DFT results

orthorhombic Fe-Ga compound Fe5Ga in No. 65 by DFT (r2SCAN) (remark: without LO-TO splitting) → ω_max(Γ) 301 cm⁻¹